With MACE-MPA-0+D3(BJ) (machine-learned potential), we obtain for LiGaSTe (space group Cc) a K$_0$ of 39 GPa.